Calculated properties

Task: estimate the r2SCAN meta-GGA result for Pd5ZnS [P4/mmm].
Answer: atomic volume 14.9 Å3/atom

Q: What does r²SCAN+rVV10 give for Ba2CrTaSe6 [C2/m]?
A: The nearest-neighbour bond length d(Cr–Se) is 2.51 Å, the nearest-neighbour bond length d(Ta–Se) is 2.55 Å and the nearest-neighbour bond length d(Ba–Se) is 3.17 Å.

Task: estimate the r²SCAN+rVV10 result for CsNpSe2 [P63/mmc].
Answer: mean Cs Bader volume 38.0 Å^3, mean Np Bader volume 22.6 Å^3 and mean Se Bader volume 37.5 Å^3

Task: estimate the r2SCAN meta-GGA result for YSc2SnN [P4/mmm].
Answer: ħω_p 3.73 eV, RMS Fermi velocity 3.85 ×10⁵ m/s, λ × ρ0 13.9 ×10⁻¹⁶ Ω m², plasma frequency along the direction where it is lowest 3.70 eV, largest principal plasma frequency 3.80 eV and resistivity × MFP along the best axis 13.3 ×10⁻¹⁶ Ω m²

Q: What does r2SCAN meta-GGA give for Rb2Sr(SeO3)2 [R-3m]?
A: The distance to the convex hull is 8 meV/atom, the cohesive energy per atom is 4.09 eV per atom and the volumetric mass density is 4.10 g/cm³.

Q: What does r²SCAN shifted to the HSE06 gap give for Cr2S3 [P-3]?
A: The n∞ is 3.29, the electronic dielectric constant is 10.8, the RI at 589 nm is 4.00, the Δn(λ → ∞) is 0.023, the birefringence at 589 nm is 0.004 and the photon energy at which the direct absorption coefficient reaches 1 μm⁻¹ is 1.38 eV.

Task: estimate the r2SCAN meta-GGA result for L21 YPd2Sn.
Answer: λ_dip (reflectance) 450 nm and reflectance at the dip 23 %

Task: estimate the r²SCAN+U result for maricite-type AgMnVO4.
Answer: net magnetization 0.00 μB/atom

Task: estimate the r2SCAN meta-GGA result for RbK2PtO2 [Pnnm].
Answer: electric field gradient Vzz at Rb 11.1 ×10²¹ V/m², quadrupole asymmetry parameter for rubidium 0.37, Rb quadrupolar coupling constant CQ (absolute value) 35.9 MHz, highest ν_NQR(Rb) 18.4 MHz, electric field gradient Vzz at K 3.49 ×10²¹ V/m² and quadrupole asymmetry parameter for potassium 0.07

Task: estimate the r2SCAN meta-GGA result for CoRh3 [P-6m2].
Answer: cobalt 3d density of states at the Fermi energy per eV per cobalt atom 0.75 and rhodium 4d density of states at the Fermi energy per eV per rhodium atom 1.15

Task: estimate the r2SCAN meta-GGA result for Cr3Si-type V3As.
Answer: ħω_p 2.31 eV, RMS Fermi velocity 2.55 ×10⁵ m/s and λ × ρ0 24.5 ×10⁻¹⁶ Ω m²

Task: estimate the r2SCAN meta-GGA result for Sr2Au6Ga [Fm-3m].
Answer: real part of the dielectric function at 633 nm -6.8 and imaginary relative permittivity (2nk) at 633 nm 20

Q: What does r2SCAN meta-GGA give for LaPt5Ge2 [Immm]?
A: The atomic volume is 17.8 Å3/atom.

Task: estimate the r²SCAN+U shifted to the HSE06 gap result for La2Co2O7 [I-4].
Answer: n∞ 3.16, electronic dielectric constant 10.0, RI at 589 nm 3.11, Δn(λ → ∞) 0.190, birefringence at 589 nm 0.243 and photon energy at which the direct absorption coefficient reaches 1 μm⁻¹ 0.81 eV

Q: What does r2SCAN meta-GGA give for TlCu2Se2 [I4/mmm]?
A: The atomic volume is 21.3 Å3/atom.

Q: What does r2SCAN meta-GGA give for CrMnCo2 [I4/mmm]?
A: The CIELAB lightness L* is 82, the color coordinate a* is 0.00, the CIELAB b* (+ yellow, − blue) is -2 and the colour coordinate C* (CIELAB) is 2.